Computed values

Formula; Symmetry; System; Theory; Remark; Result; experiment
LiBaBi; P-6m2, No. 187; (11-20) face, 4.9 Å film; DFT (PBEsol); doubtful; work function Φ 1.99 eV; -
Pd2GeSi; Pmc2_1, No. 26; (010) face, 6.3 Å film; DFT (PBE); -; work function Φ 4.31 eV; -
HfPtSi2; Pmn2_1, No. 31; (100) face, 4.1 Å film; DFT (PBE); -; average DOS within approximately ±0.2 eV of the Fermi level 0.426 states/eV per atom; -
In2TeS; Pmn2_1, No. 31; -; DFT (PBE); -; formation energy -0.37 eV/atom; -
In3AlGaN5; Cm, No. 8; -; DFT (PBEsol); -; electron effective mass m* 0.07 m₀; -
Li4Zn4As3P; P-43m, No. 215; -; DFT (PBE); -; cell volume per atom 17.3 Å^3/atom; -
MoSSe; P-6m2, No. 187; Se-site As (As(Se)), 1 in 8; DFT (r2SCAN); doubtful: the moment doesn't fit the electron count, so bands are partly filled on this k-mesh; "M_tot per cell 0.875 μ_B; largest on-site spin moment 0.127 μ_B"; -
Na2HgO2; I4/mmm; -; DFT (PBE); -; "cell parameter a 3.468 Å; cell parameter along the c axis 13.51 Å; density 5.697 g/cm³; average distance from each atom to its closest neighbor 2.150 Å; minimum distance between any two atoms 2.011 Å"; a = 3.42 Å
B2 AuZn; Pm-3m, No. 221; -; DFT (PBEsol); -; average DOS within approximately ±0.4 eV of the Fermi level 0.230 states/eV per atom; -
rhombohedral Bi; R-3m, No. 166; (10-11) face, 18.6 Å film; SevenNet-0 (machine-learned potential); -; surface energy γ 0.19 J/m²; Bi (phase not stated): mean surface energy = 0.55 J/m² (523 K, approximate value)
Fe4Co; I4/m, No. 87; (110) face, 13.5 Å film; BLYP; -; calculated band gap 0.00 eV; -
GaAl5P2As4; Cm, No. 8; (010) face, 6.0 Å film; MACE-MPA-0+D3(BJ) (machine-learned potential); -; surface energy γ 0.99 J/m²; -